Calculated properties

Q: What does RPBE//r2SCAN+rVV10 give for the etch step (*Si)SiF3 → *SiF + SiF2(g) (SiF2 leaving; once the site has reacted with 2 F2) on silicon (100)-(2×1) with a single fluorine on each dimer atom (1.18 nm² slab cell) (remark: r2SCAN+rVV10 missed its lab check on barriers)?
A: The activation energy is 1.88 eV, the reverse barrier from the adsorbed products is 0.28 eV and the overall barrier height with desorption, max(Ej − Ei) for state j after state i is 1.92 eV.

Task: estimate the HSE06-D3(BJ)//r2SCAN+rVV10 result for the reaction O-H* + Ta(NMe2)5 → O-Ta(NMe2)4* + HNMe2 (first ligand exchange) on hydroxylated α-cristobalite SiO2(101) with 4.9 single silanols per nm² (in-plane supercell area 1.63 nm²) (remark: r2SCAN+rVV10 missed its lab check on barriers; a lower path may exist; the saddle may be that of another motion).
Answer: forward barrier from an intermediate state 0.21 eV, energy of the transition state above the separated reactants -0.85 eV, reverse barrier from the adsorbed products 1.02 eV and overall kinetic barrier for reaction and desorption (largest cumulative climb between any state and a later one) 0.60 eV

Task: estimate the rev-vdW-DF2//r2SCAN+rVV10 result for the reaction O-H* + HfCp2Me2 → O-Hf(C5H5)2Me* + CH4 (first ligand exchange) on hydroxylated m-HfO2(-111) with 2.3 terminal and 2.3 bridging OH groups per nm² (in-plane supercell area 1.31 nm²) (remark: r2SCAN+rVV10 missed its lab check on barriers).
Answer: Ea from the adsorbed state 0.36 eV, energy of the transition state above the separated reactants -0.55 eV, reverse barrier from the adsorbed products 2.05 eV and overall kinetic barrier for reaction and desorption (largest cumulative climb between any state and a later one) 0.36 eV

Q: What does ωB97M-V//r2SCAN+rVV10 give for the etch step (*Ge)2(*SiF)GeF + HF(g) → (*Ge)2GeF2 + *SiHF (HF breaking the Ge-Si dimer bond) on Si0.5Ge0.5(100)-2×1 capped with one F per dimer atom (1.22 nm² slab cell) (remark: r2SCAN+rVV10 missed its lab check on barriers; one random arrangement of the alloy)?
A: The Ea from the adsorbed state is 1.73 eV, the ΔETS (relative to the separated reactants) is 1.29 eV and the energy barrier for the back reaction is 2.22 eV.

Task: estimate the r2SCAN+rVV10 result for the etch step (*N)2ZrF2 + H2O(g) → (*N)ZrF2(OH) + *NH (H2O breaking the Zr-N back bond; once the site has reacted with 1 HF; Zr in place of the reacting Si atom; the site also has a dative bond to *NH; the site also has a dative bond to *NH2) on (0001) face of beta-Si3N4 carrying 6.0 NH2 and 6.0 NH groups per square nanometer (A_cell = 1.50 nm²) (remark: this method missed its lab check on barriers).
Answer: Ea (from the adsorbed state) 1.32 eV, ΔETS vs. isolated reactants 0.64 eV and energy barrier for the reverse reaction 1.34 eV